DFT results

When a C atom (bonded to 3 H and Ga; C-Ga 1.96 Å) of intact adsorbed GaMe3 on bare GaAs(110) (coverage 0.74 per nm²) is calculated with HSE06 ΔSCF on r²SCAN+rVV10 geometries (remark: not checked against measurements; at best metastable, as a reacted form is lower), the shift in carbon 1s binding energy from that of carbon bonded to 3 H and Ga in trimethylgallium vapour is -1.45 eV.
When Co in an interstitial position ($\mathrm{Co_{i}}$) in 4H-carborundum (4H polytype, charge -1, atom: C with 4 Si at 1.81 to 1.95 Å and 1 Co at 2.02 Å, 2.0 Å from the defect) is calculated with HSE06 ΔSCF on r²SCAN geometries (remark: such values missed their lab check), the C 1s core-level shift relative to the same site in the perfect crystal is -0.40 eV and the C 1s BE shift referenced to the mean over C sites in the pristine host is -0.43 eV.
When a C atom (in C2H5S; bonded to 2 H, C and S) of reacted EtSH (split into C2H5S (on Al) and H (on O)) on bare a-Al$_{2}$O$_{3}$ surface (coverage 0.90 × 10¹⁴ cm⁻²) is calculated with PBEsol ΔSCF on r²SCAN+rVV10 geometries (remark: not checked against measurements; one small patch, and a learned potential made the glass; other products may be lower), the C 1s CLS relative to C bonded to 2 H, C and S in gas-phase ethanethiol is -1.25 eV.
We ran HSE06 ΔSCF on r²SCAN+rVV10 geometries on a C atom (bonded to 3 H and N; C-N 1.50 Å) of intact adsorbed Sn(NMe2)4 on bare β-Si$_{3}$N$_{4}$ (0001) surface (coverage 0.67 × 10¹⁴ cm⁻²) (remark: not checked against measurements; the surface is metastable, as it has a lower form) and found that its ΔBE(C 1s) relative to C bound to 3 H and N in TDMASn vapor is -0.42 eV.
We ran HSE06 ΔSCF on r²SCAN+rVV10 geometries on a C atom (in C2H5Zn; bonded to 3 H and C) of the adsorbed product of the step Ge-H* + ZnEt2 → Ge-ZnEt* + C2H6 on H-covered Ge(100)-p(2×1) with all dimers doubly occupied (one H per dimer Ge) (coverage 0.78 × 10¹⁴ cm⁻²) (remark: not checked against measurements; the product may have lower forms) and found that its C 1s BE shift relative to C bonded to 3 H and C in isolated gas-phase DEZ is -1.13 eV.
When a C atom (in CH4GaO; bonded to 3 H and Ga) of the adsorbed product of the step O-GaMe2* + H2O → O-GaMe(OH)* + CH4 (earlier: GaMe3 binds at O-H and loses Me as CH4) on hydroxylated (010) surface of β-Ga$_{2}$O$_{3}$ with OH densities of 5.8 nm⁻² (terminal) and 5.8 nm⁻² (bridging) (coverage 0.73 × 10¹⁴ cm⁻²) is calculated with HSE06 ΔSCF on r²SCAN+rVV10 geometries (remark: not checked against measurements; the product may have lower forms), the shift in carbon 1s binding energy from that of carbon bonded to 3 H and Ga in trimethylgallium vapour is -0.10 eV.
We ran HSE06 ΔSCF on r²SCAN+rVV10 geometries on a C atom (bonded to 3 H and C; one of 2 alike) of intact adsorbed ZnEt2 on a-InGaZnO$_{4}$ with OH coverage of 6.9 nm⁻² (coverage 0.43 × 10¹⁴ cm⁻²) (remark: not checked against measurements; one small patch, and a learned potential made the glass; the surface is metastable, as it has a lower form) and found that its C 1s BE shift relative to C bonded to 3 H and C in isolated gas-phase DEZ is -1.24 eV.
When a C atom (in CO; bonded to O, and to 3 Mo of the surface) of the adsorbed product of the step CCTBA → CO* + C11H10Co2O5* (CCTBA dissociates at its Co-C bond) on bare Mo(110) slab (coverage 0.89 × 10¹⁴ cm⁻²) is calculated with RPBE ΔSCF on r²SCAN+rVV10 geometries (remark: not checked against measurements; the product may have lower forms), the core-level C 1s binding-energy shift (relative to C bonded to O and Co in gaseous CCTBA, a mean over 6 such atoms, after adding the adsorbate-free surface's work function) is -3.92 eV.
We ran r²SCAN ΔSCF on HSE06 geometries on a C atom (bonded to 4 Si at 1.85 to 1.94 Å; 3.1 Å from the defect's centre; 3.8 Å into the 4H-SiC from the interface) at a C vacancy (charge +2; 6.9 Å into the 4H-SiC from the interface) in a stack of SiO2 on 4H-SiC(11-20) (remark: atoms' shifts narrowly missed their lab check; one small model of the interface) and found that its ΔBE(C 1s) vs. the interior average of defect-free 4H-SiC is 1.01 eV.
We ran RPBE ΔSCF on r²SCAN+rVV10 geometries on a C atom (bonded to H, 2 C and Mo; one of 2 alike) of intact adsorbed Mo(C6H6)2 on (2×2)-O/Ru(0001) (0.25 ML, hcp hollow) (coverage 0.99 × 10¹⁴ cm⁻²) (remark: not checked against measurements; partly dissociated, with a bond stretched by over 18%; at best metastable, as a reacted form is lower; a bond of the surface opens) and found that its core-level C 1s binding-energy shift (relative to C bonded to H, 2 C and Mo in gaseous Mo(C6H6)2, after adding the adsorbate-free surface's work function) is -0.97 eV.
When a substitutional S impurity paired with interstitial C ($\mathrm{S_{C}}$–$\mathrm{C_{i}}$) in C (carbon) [Fd-3m] (charge +2, atom: C with 3 C at 1.52 to 1.54 Å and 1 S at 1.71 Å, 1.7 Å from the defect) is calculated with r²SCAN ΔSCF (remark: such values missed their lab check; one k-point can split like atoms by about 0.3 eV), the change in carbon 1s binding energy from its perfect-crystal value is 2.21 eV, the initial-state contribution to the C 1s core-level shift relative to the perfect crystal is 2.44 eV and the final-state term of the C 1s CLS (referenced to the defect-free bulk) is -0.23 eV.
We ran HSE06 ΔSCF on r²SCAN+rVV10 geometries on a C atom (in C12H15HfS; bonded to H, 2 C and Hf; one of 8 alike) of the adsorbed product of the step O-Hf(MeCp)2(OMe)* + H2S → O-Hf(MeCp)2(SH)* + MeOH (earlier: Hf(MeCp)2Me(OMe) binds at O-H and loses Me as CH4) on hydroxylated α-cristobalite SiO$_{2}$(101) (single silanols, 4.9 OH/nm²) (coverage 0.61 × 10¹⁴ cm⁻²) (remark: not checked against measurements; the product may have lower forms) and found that its core-level C 1s binding-energy shift (relative to C bonded to H, 2 C and Hf in gaseous Hf(MeCp)2Me(OMe), a mean over 4 such atoms) is 0.44 eV.
When a C atom (bonded to 2 H and 2 C; one of 2 alike) of intact adsorbed (1,3-cyclohexadiene)(methylcyclopentadienyl)iridium on bare Cu(111) slab (coverage 0.67 × 10¹⁴ cm⁻²) is calculated with r²SCAN ΔSCF on r²SCAN+rVV10 geometries (remark: not checked against measurements; partly dissociated, with a bond stretched by over 18%; a charge-transfer final state, so the main line may lie higher), the core-level C 1s binding-energy shift (relative to C bonded to 2 H and 2 C in gaseous Ir(MeCp)(chd), after adding the adsorbate-free surface's work function) is 0.09 eV and the final-state (screening) part of the C 1s shift (relative to C bonded to 2 H and 2 C in gaseous Ir(MeCp)(chd), after adding the adsorbate-free surface's work function) is -1.63 eV.
When a C atom (bonded to 2 H and C, and to O of the surface) of intact adsorbed C2H4 on hydroxylated (0001) surface of wurtzite ZnO with 5.6 bridging OH groups per nm² (coverage 0.92 × 10¹⁴ cm⁻²) is calculated with r²SCAN ΔSCF on r²SCAN+rVV10 geometries (remark: not checked against measurements; the slab has an unscreened polarization field; a bond of the surface opens), the C 1s XPS chemical shift referenced to the C atom bonded to C and 2 H in the free C$_{2}$H$_{4}$ molecule is -1.41 eV, the initial-state C 1s CLS vs. C with 2 H and one C as nearest neighbors in C$_{2}$H$_{4}$ vapor is 0.09 eV and the ΔBE_final-state(C 1s) vs. C bonded to 2 H and C in C$_{2}$H$_{4}$(g) is -1.50 eV.
We ran PBEsol ΔSCF on r²SCAN+rVV10 geometries on a C atom (in C9H24HfN3; bonded to 3 H and N; one of 3 alike) of the adsorbed product of the step N-H* + Hf(NEtMe)4 → N-Hf(NEtMe)3* + HNEtMe on NH$_{2}$- and H-passivated Si(100)-2×1 (one of each per dimer, NH$_{2}$ lining one side of the row and H the other) (coverage 0.85 × 10¹⁴ cm⁻²) (remark: not checked against measurements; the product may have lower forms) and found that its C 1s core-level shift (CLS) vs. C bonded to 3 H and N in gas-phase TEMAH, averaged over 4 such atoms is -1.15 eV.
We ran r²SCAN ΔSCF on r²SCAN+rVV10 geometries on a C atom (bonded to 3 H and Si; one of 6 alike) of intact adsorbed SiMe3(NHSiMe3) on bare monoclinic-phase ZrO$_{2}$ (-111) substrate (coverage 0.75 × 10¹⁴ cm⁻²) (remark: not checked against measurements; at best metastable, as a reacted form is lower) and found that its core-level C 1s binding-energy shift (relative to C bonded to 3 H and Si in gaseous SiMe3(NHSiMe3)) is 0.01 eV.
When a C atom (in C12H21O2Ti; bonded to 3 C and Ti; one of 5 alike) of the adsorbed product of the step O-H* + Ti(C5Me5)(OMe)3 → O-Ti(C5Me5)(OMe)2* + MeOH on TiO$_{2}$(001) (anatase, hydroxylated, terminal OH at 4.7 nm⁻²) (coverage 0.78 × 10¹⁴ cm⁻²) is calculated with HSE06 ΔSCF on r²SCAN+rVV10 geometries (remark: not checked against measurements; the real surface's full reconstruction is left out; the product may have lower forms), the core-level C 1s binding-energy shift (relative to C bonded to 3 C and Ti in gaseous Ti(C5Me5)(OMe)3) is 0.24 eV.
When a C atom (in C2H6N; bonded to 3 H and N; one of 2 alike) of reacted SiH(NMe2)3 (split into C4H13N2Si (on Ga and N) and C2H6N (on Ga)) on clean (10-10)-oriented GaN surface (coverage 1.01 × 10¹⁴ cm⁻²) is calculated with r²SCAN ΔSCF on r²SCAN+rVV10 geometries (remark: not checked against measurements; other products may be lower), the ΔBE(C 1s) vs. C bonded to 3 H and N in SiH(NMe2)3(g) is -0.99 eV, the C 1s BE shift (initial-state only, vs. C bound to 3 H and N in (Me2N)3SiH gas) is 0.50 eV and the ΔE$_{FS}$, final-state part of the C 1s CLS referenced to C bound to 3 H and N in gaseous HSi(NMe2)3 is -1.49 eV.
When a C atom (in C5H7O2; bonded to 3 H and C; one of 2 alike) of reacted acetylacetone (enol) (split into C5H7O2 (on In) and H (on O)) on bixbyite In$_{2}$O$_{3}$(111) fluorinated to 3.4 bridge-bonded F atoms nm⁻² (coverage 0.56 × 10¹⁴ cm⁻²) is calculated with r²SCAN ΔSCF on r²SCAN+rVV10 geometries (remark: not checked against measurements; other products may be lower), the core-level shift of C 1s with respect to the C bonded to 3 H and C in gaseous acetylacetone, averaged over 2 such atoms is -0.82 eV, the initial-state part of the C 1s shift (relative to C bonded to 3 H and C in gaseous Hacac, a mean over 2 such atoms) is 0.35 eV and the final-state (screening) part of the C 1s shift (relative to C bonded to 3 H and C in gaseous Hacac, a mean over 2 such atoms) is -1.17 eV.
When a C atom (bonded to 2 H, C and I) of intact adsorbed EtI on bare Co(0001) (coverage 1.19 per nm²) is calculated with RPBE ΔSCF on r²SCAN+rVV10 geometries (remark: not checked against measurements; at best metastable, as a reacted form is lower), the core-level C 1s binding-energy shift (relative to C bonded to 2 H, C and I in gaseous EtI, after adding the adsorbate-free surface's work function) is -2.62 eV.
We ran RPBE ΔSCF on r²SCAN+rVV10 geometries on a C atom (in C2H6N; bonded to 3 H and N; one of 2 alike) of the adsorbed product of the step Hf(NMe2)4 → Hf(NMe2)3* + NMe2* on bare Rh(111) slab (coverage 1.01 × 10¹⁴ cm⁻²) (remark: not checked against measurements; the product may have lower forms) and found that its core-level C 1s binding-energy shift (relative to C bonded to 3 H and N in gaseous Hf(NMe2)4, a mean over 8 such atoms, after adding the adsorbate-free surface's work function) is -0.74 eV.
We ran r²SCAN ΔSCF on r²SCAN+rVV10 geometries on a C atom (in C5H5MgO3; bonded to H, 2 C and Mg) of the adsorbed product of the step O-Mg(C5H5)* + O3 → O-Mg(C5H5O3)* (earlier: MgCp2 binds at O-H and loses Cp as CpH) on OH-terminated MgO(111) with a bridging OH density of 13.1 nm⁻² (coverage 1.09 × 10¹⁴ cm⁻²) (remark: not checked against measurements; the product may have lower forms) and found that its C 1s XPS chemical shift vs. C bonded to H, 2 C and Mg in gaseous Cp2Mg is -3.37 eV, its initial-state part of the C 1s binding-energy shift relative to C bonded to H, 2 C and Mg in gas-phase MgCp2 is -2.52 eV and its screening contribution to the C 1s CLS with respect to C bonded to H, 2 C and Mg in MgCp2(g) is -0.85 eV.
We ran PBEsol ΔSCF on r²SCAN+rVV10 geometries on a C atom (in C5H5Mg; bonded to H, 2 C and Mg; one of 5 alike) of reacted MgCp2 (split into C5H5Mg (on Ir) and C5H5 (on Ir)) on bare Ir(111) (coverage 0.98 per nm²) (remark: not checked against measurements; other products may be lower; a charge-transfer final state, so the main line may lie higher) and found that its core-level C 1s binding-energy shift (relative to C bonded to H, 2 C and Mg in gaseous MgCp2, after adding the adsorbate-free surface's work function) is -0.32 eV.
We ran PBEsol ΔSCF on r²SCAN+rVV10 geometries on a C atom (bonded to H and 2 O) of intact adsorbed HCOOH on amine-functionalized monoclinic HfO$_{2}$(001) bearing 3.8 bridging NH$_{2}$ and 3.8 bridging OH groups per square nanometer (coverage 0.95 × 10¹⁴ cm⁻²) (remark: not checked against measurements; the surface is metastable, as it has a lower form; at best metastable, as a reacted form is lower; less sure, as electrons probably drifted into a level that the hole pulls down) and found that its ΔBE(C 1s) vs. C bonded to H and 2 O in HCOOH(g) is -1.90 eV.